Calculations on monoclinic Al3 As1 B2 P4(010) [Cm] (7.1 Å slab) with hybrid DFT (HSE06) yield an E$_{vac}$ − E$_{CBM}$ of 4.28 eV.

Calculations on $\mathrm{V_{Ti}}^{0}$ (site 4 of 5) in tetragonal Al3 Ni1 Ti12 [P4/mmm] (32-site supercell) with DFT (PBEsol) yield a density of states within about 0.4 eV of the Fermi energy of 1.268 states/eV per atom.

With DFT (r2SCAN), we obtain for $\mathrm{V_{Sn}}^{0}$ (site 1 of 2) in rhombohedral C7 Ge1 Si6 Sn2 [R3m] (48-atom simulation cell, with respect to the elemental phases) an E$_{form}$ of 4.22 eV.

Calculations on $\mathrm{In_{Mg}}$ in hexagonal Mg1 Sn2 [P$\bar{6}$2m] (1/12 substitution) with DFT (PBEsol) yield a lattice parameter a of 5.765 angstrom, a cell length c of 5.160 angstrom, an average bond length at the dopant site (12 nearest neighbors) of 3.318 angstrom and a change in average atomic volume of 0.462 %.